First-principles data

MoC [P-6m2], hydrogen trapped by the molybdenum vacancy, H in 1-fold C coordination by RPBE on rescaled r²SCAN geometries (remark: not checked against measurements) → interstitial H–vacancy binding energy without zero-point correction (positive = attractive) 0.93 eV, E_b(H–vacancy) for interstitial H (positive = bound, incl. r²SCAN ZPE) 0.95 eV
Rh [Fm-3m], one hydrogen atom captured by a single vacancy, H in 3-fold Rh coordination by RPBE on rescaled r²SCAN geometries → interstitial H–vacancy binding energy without zero-point correction (positive = attractive) 0.41 eV, E_b(H–vacancy) for interstitial H (positive = bound, incl. r²SCAN ZPE) 0.36 eV
TiAl [P4/mmm], H trapped at a vacancy of Ti, H next to 3 Ti and 2 Al by RPBE on rescaled r²SCAN geometries (remark: not checked against measurements; run without spin, though r2SCAN would give the crystal moments) → interstitial H–vacancy binding energy without zero-point correction (positive = attractive) 0.21 eV, E_b(H–vacancy) for interstitial H (positive = bound, incl. r²SCAN ZPE) 0.21 eV
Nb [Im-3m], H trapped at a vacancy, H next to 5 Nb by r2SCAN meta-GGA → interstitial H–vacancy binding energy without zero-point correction (positive = attractive) 0.32 eV, binding energy E_b between the vacancy and the H interstitial (zero-point vibrations included, positive if binding is favourable) 0.40 eV
CuAl2 [I4/mcm], hydrogen trapped by the copper vacancy, H in 2-fold Al coordination by r²SCAN+rVV10 on rescaled r²SCAN geometries (remark: not checked against measurements; a site further from the vacancy may bind it more) → interstitial H–vacancy binding energy without zero-point correction (positive = attractive) 0.00 eV, E_b(H–vacancy) for interstitial H (positive = bound, incl. r²SCAN ZPE) -0.01 eV
TiAl3 [I4/mmm], hydrogen trapped by the titanium vacancy, hydrogen with 1 Ti and 3 Al in its coordination shell by PBEsol on rescaled r²SCAN geometries (remark: not checked against measurements; a site further from the vacancy may bind it more) → interstitial H–vacancy binding energy without zero-point correction (positive = attractive) -0.09 eV, E_b(H–vacancy) for interstitial H (positive = bound, incl. r²SCAN ZPE) -0.08 eV
TiAlN2 [I4_1/amd], hydrogen trapped by the aluminum vacancy, 1 N adjacent to H, one Ti atom relocated from its regular position to one of the Al sites by r²SCAN+rVV10 on rescaled r²SCAN geometries (remark: not checked against measurements; the lone vacancy reconstructs, with one Ti atom moved from its own site to a site of Al) → interstitial H–vacancy binding energy without zero-point correction (positive = attractive) 2.17 eV, E_b(H–vacancy) for interstitial H (positive = bound, incl. r²SCAN ZPE) 2.15 eV
IrAl [Pm-3m], hydrogen trapped by the iridium vacancy, hydrogen with 1 Ir and 4 Al in its coordination shell by PBEsol on rescaled r²SCAN geometries (remark: not checked against measurements; the real crystal is probably full of vacancies, unlike this ideal one) → interstitial H–vacancy binding energy without zero-point correction (positive = attractive) 0.87 eV, E_b(H–vacancy) for interstitial H (positive = bound, incl. r²SCAN ZPE) 0.85 eV
HfN [Fm-3m], hydrogen trapped by the hafnium vacancy, H in 1-fold N coordination by PBEsol on rescaled r²SCAN geometries (remark: not checked against measurements) → interstitial H–vacancy binding energy without zero-point correction (positive = attractive) 0.58 eV, E_b(H–vacancy) for interstitial H (positive = bound, incl. r²SCAN ZPE) 0.57 eV
Ti2AlC [P6_3/mmc], hydrogen trapped by the carbon vacancy, H in 6-fold Ti coordination by r²SCAN+rVV10 on rescaled r²SCAN geometries (remark: not checked against measurements) → interstitial H–vacancy binding energy without zero-point correction (positive = attractive) 0.43 eV, E_b(H–vacancy) for interstitial H (positive = bound, incl. r²SCAN ZPE) 0.51 eV
Ta2AlC [P63/mmc], H trapped at a vacancy of Ta, H next to 1 Al and 2 Ta by PBEsol on rescaled r²SCAN geometries (remark: not checked against measurements) → interstitial H–vacancy binding energy without zero-point correction (positive = attractive) 0.34 eV, E_b(H–vacancy) for interstitial H (positive = bound, incl. r²SCAN ZPE) 0.28 eV
V2N [P-31m], hydrogen trapped by the nitrogen vacancy, most stable of the nonequivalent N vacancy sites, H neighboring 6 V by RPBE on rescaled r²SCAN geometries (remark: not checked against measurements) → interstitial H–vacancy binding energy without zero-point correction (positive = attractive) 0.57 eV, E_b(H–vacancy) for interstitial H (positive = bound, incl. r²SCAN ZPE) 0.56 eV
RuTi [Pm-3m], hydrogen trapped by the titanium vacancy, hydrogen with 2 Ru and 2 Ti in its coordination shell by r2SCAN meta-GGA (remark: not checked against measurements) → interstitial H–vacancy binding energy without zero-point correction (positive = attractive) 0.92 eV
TiSi2 [Fddd], hydrogen trapped by the titanium vacancy, hydrogen with 2 Si and 1 Ti in its coordination shell by PBEsol on rescaled r²SCAN geometries (remark: not checked against measurements) → interstitial H–vacancy binding energy without zero-point correction (positive = attractive) 0.22 eV, E_b(H–vacancy) for interstitial H (positive = bound, incl. r²SCAN ZPE) 0.25 eV
RhAl [Pm-3m], hydrogen trapped by the aluminum vacancy, hydrogen with 2 Rh and 1 Al in its coordination shell by RPBE on rescaled r²SCAN geometries (remark: not checked against measurements) → interstitial H–vacancy binding energy without zero-point correction (positive = attractive) 0.84 eV, E_b(H–vacancy) for interstitial H (positive = bound, incl. r²SCAN ZPE) 0.84 eV
Ag [Fm-3m], one hydrogen atom captured by a single vacancy, H in 5-fold Ag coordination by PBEsol on rescaled r²SCAN geometries → interstitial H–vacancy binding energy without zero-point correction (positive = attractive) 0.16 eV, E_b(H–vacancy) for interstitial H (positive = bound, incl. r²SCAN ZPE) 0.15 eV